Calculated properties

At the HSEsol level, Zn2GeTe4 in No. 121 shows a calculated energy gap of 1.30 eV.